Simulation summary

| Formula | Method | ΔE vs. initial structure [eV] |
|---|---|---|
| Cu: the Cu(111) surface with 1 O and 1 Si added, structure 8baf5b | PBEsol | 1.36 |
| HfO2: polar orthorhombic HfO2 with 1 N, 1 Y and 1 H added, and 1 Hf and 1 O removed, in charge state −1, structure 0c189e | PBEsol | -0.50 |
| Si: silicon with 1 C, 2 N and 1 H added, and 1 Si removed, in charge state +1, structure 4f4a09 | PBEsol | 0.58 |
| SiC: 4H-SiC with 3 O added, structure 51ecd9 | DFT (r2SCAN) | -0.16 |
| SiO2: α-quartz with 2 B and 3 O added, in charge state −2, structure bcf7fb | PBEsol | -2.18 |